According to r²SCAN, Ti3Mo3Al2 intermetallic (space group Pmm2, no. 25) (keeping the W3Mo3Al2 lattice) has an electronic DOS in a window of about ±0.2 eV centered on the Fermi energy of 1.234 states/eV per atom. At the rev-vdW-DF2 level, Rh3Ag intermetallic (space group Cmmm, no. 65) shows an electronic DOS in a window of about ±0.2 eV centered on the Fermi energy of 1.733 states/eV per atom and an avg. Fermi velocity v_F of 3.004 10⁵ m/s. According to r²SCAN, CaAuLi (space group Imm2) (at 1.5 GPa) has an electronic DOS in a window of about ±0.2 eV centered on the Fermi energy of 0.453 states/eV per atom. According to r²SCAN, VNi2Si2 (space group I4/mmm) has an electronic DOS in a window of about ±0.2 eV centered on the Fermi energy of 0.311 states/eV per atom, a spin polarization near E_F of -55.56 % and a highest spin magnetic moment among all atomic sites of 1.083 Bohr magnetons.